Pb2OSe (P-4m2, no. 115)
functional: LAK
remark: doubtful: it includes the strain energy of another functional's geometry
ΔE_f: -0.52 eV/atom

GeTi2O6 (C2, no. 5)
functional: PBE
ΔE_f: -2.49 eV/atom

Hf3TiO8 (Pmm2)
functional: LAK
remark: doubtful: it includes the strain energy of another functional's geometry
ΔE_f: -3.76 eV/atom

Sc3GaO6 (R32, no. 155), R32 atomic arrangement with 50% mixed pairs
functional: LDA
ΔE_f: -3.48 eV/atom

Nb4BCS2 (P-3m1, no. 164)
functional: PBEsol
ΔE_f: -0.97 eV/atom

ordered HfS1.5Se0.5, two-dimensional structure
functional: PBEsol
ΔE_f: -1.58 eV/atom

In5AlP6 (Pm, no. 6)
functional: LDA
remark: doubtful: it includes the strain energy of another functional's geometry
ΔE_f: -0.25 eV/atom

Rb5NaSe3 (P-62m, no. 189)
functional: revPBE+D3(BJ)
remark: doubtful: it includes the strain energy of another functional's geometry
ΔE_f: -0.93 eV/atom

Mg2BiCl (R3m)
functional: PBEsol
ΔE_f: -0.58 eV/atom

PtTe (Fm-3m, no. 225)
functional: PBE+D3(BJ)
ΔE_f: -0.20 eV/atom

Pd3AgSn (R3m, no. 160)
functional: PBE
ΔE_f: 0.05 eV/atom

Ti2VCN2 (Imm2, no. 44)
functional: PBEsol
ΔE_f: -1.42 eV/atom

Na2GeO2 (C2/c)
functional: PBE
ΔE_f: -1.24 eV/atom

anatase TiO2 (I41/amd)
functional: r2SCAN
ΔE_f: -3.37 eV/atom
lab value: formation enthalpy = -218.1 kcal/mol (anatase, 298 K)

MoCd6 (Fm-3m, no. 225)
functional: MACE-MPA-0 (machine-learned potential)
ΔE_f: 0.18 eV/atom

hafnium(IV) silicate (P2, no. 3)
functional: SCAN
remark: doubtful: it includes the strain energy of another functional's geometry
ΔE_f: -3.30 eV/atom
lab value: HfSiO4 (hafnon (zircon structure), I41/amd): formation enthalpy = -3.5422 eV/atom (298 K, drop solution calorimetry)

RuFe2Pd (P4/mmm)
functional: PBEsol
remark: doubtful
ΔE_f: 0.16 eV/atom

Ga2TeS (Fmmm)
functional: r2SCAN
ΔE_f: -0.35 eV/atom

La2O3 (Pbcn)
functional: PBE
ΔE_f: -3.36 eV/atom
lab value: La2O3 (A-type hexagonal, P-3m1): formation enthalpy = -1793.7 kJ/mol

hafnium(IV) sulfide, two-dimensional structure
functional: PBE
ΔE_f: -1.58 eV/atom

MgGeO2 (P3m1, no. 156)
functional: PBE
ΔE_f: -1.66 eV/atom

TiTaNbC3 (P-3m1, no. 164), P-3m1 atomic arrangement with 0% mixed pairs
functional: WC
remark: doubtful: it includes the strain energy of another functional's geometry
ΔE_f: -0.77 eV/atom

ZrSnAs2I2 (P2/m)
functional: PBE+D3(BJ)
ΔE_f: -0.44 eV/atom

ordered Mg0.25Cd0.75S0.5Se0.5 (Cm, no. 8)
functional: PBE
remark: doubtful: it includes the strain energy of another functional's geometry
ΔE_f: -0.79 eV/atom